Task: estimate the HSE06 on r2SCAN geometries result for an O atom (bonded to 4 In; 2.86 Å from the defect) at an O vacancy holding one H (charge +1; as H on metal; the missing O was bonded to 3 In and 1 Zn; nearest metals In at 2.3 Å, In at 2.4 Å, In at 2.4 Å, Zn at 2.7 Å and In at 2.9 Å) in a-In-Zn-O (cation ratio In:Zn = 2:1) (remark: such values missed their lab check; a learned potential made the glass; the structure isn't a minimum in HSE06; includes a lasting rearrangement of the glass; the sign means little, as η is near 1).
Answer: ¹⁷O quadrupolar coupling constant C_Q -1.58 MHz

Task: estimate the LAK on r2SCAN geometries result for an O atom (bonded to 2 In, 1 Ga and 1 Zn; 3.69 Å from the defect) at interstitial H (charge +1; as a hydroxyl; nearest metals Zn at 2.3 Å, Ga at 2.4 Å, In at 2.6 Å, Ga at 3.0 Å and In at 3.0 Å) in amorphous InGaZnO_x (In/Ga/Zn molar ratio 3/2/1) (remark: such values missed their lab check; a learned potential made the glass).
Answer: ¹⁷O quadrupolar coupling constant C_Q -2.49 MHz

Task: estimate the HSE06 on r2SCAN geometries result for an O atom (bonded to 1 Ga and 2 Zn; 3.93 Å from the defect) at an O vacancy (charge +2; the missing O was bonded to 4 Zn; nearest metals Zn at 2.3 Å, Zn at 2.5 Å, Zn at 2.7 Å, Zn at 2.7 Å and Ga at 3.3 Å) in a-Ga-Zn-O (cation ratio Ga:Zn = 1:1) (remark: such values missed their lab check; a learned potential made the glass).
Answer: ¹⁷O quadrupolar coupling constant C_Q 5.30 MHz

Task: estimate the LAK on r2SCAN geometries result for an O atom (bonded to 1 In, 1 Ga and 2 Zn; to 1 In and 3 Zn without the defect; 2.91 Å from the defect) at an O vacancy with one H 2.1 Å away (charge -1; as H on metal; the missing O was bonded to 2 In, 1 Ga and 1 Zn; the metals nearest to the vacant site are In at 1.3 Å, In at 2.1 Å, Ga at 2.3 Å, Zn at 2.7 Å and Ga at 3.4 Å) in amorphous InGaZnO4 (cooled at 3 K/ps) (remark: such values missed their lab check; a learned potential made the glass; metals trap two of the electrons, and in HSE06 such forms are almost never as stable as charge +1).
Answer: ¹⁷O quadrupolar coupling constant C_Q 2.40 MHz

Task: estimate the DFT (r2SCAN) result for an O atom (bonded to 2 In and 2 Zn; 2.77 Å from the defect) at an O vacancy (charge +2; the missing O was bonded to 2 In and 1 Zn; nearest metals Zn at 2.1 Å, In at 2.4 Å, In at 2.8 Å, Zn at 3.1 Å and Zn at 3.1 Å) in amorphous InGaZnO_x (In/Ga/Zn molar ratio 2/1/3) (remark: such values missed their lab check; a learned potential made the glass; includes a lasting rearrangement of the glass).
Answer: ¹⁷O quadrupolar coupling constant C_Q -2.13 MHz and EFG asymmetry parameter η 0.04

Q: What does HSE06 on r2SCAN geometries give for an O atom (bonded to 4 In at 2.11 to 2.19 Å) in a-In-Zn-O (cation ratio In:Zn = 5:1) (pristine, quenched model 3) (remark: such values missed their lab check; a learned potential made the glass; the sign means little, as η is near 1)?
A: The ¹⁷O quadrupolar coupling constant C_Q is -1.23 MHz.

Task: estimate the HSE06 on r2SCAN geometries result for an O atom (bonded to 1 In, 1 Ga and 1 Zn at 1.84 to 2.07 Å) in amorphous In-Ga-Zn oxide (In:Ga:Zn = 2:3:1) (defect-free, quenched sample 7) (remark: such values missed their lab check; a learned potential made the glass).
Answer: ¹⁷O quadrupolar coupling constant C_Q 5.67 MHz

Q: What does DFT (r2SCAN) give for an O atom (bonded to 3 Ga; 1.98 Å from the defect) at an O vacancy with two H 4.2 and 7.2 Å away (charge +2; as one H on metal and a hydroxyl; the missing O was bonded to 3 Ga; the metals nearest to the vacant site are Ga at 1.9 Å, Ga at 2.2 Å, Ga at 2.3 Å, Ga at 3.0 Å and Ga at 3.0 Å) in amorphous In-Ga oxide (In:Ga = 1:5) (remark: such values missed their lab check; a learned potential made the glass)?
A: The ¹⁷O quadrupolar coupling constant C_Q is 5.90 MHz and the EFG asymmetry parameter η is 0.25.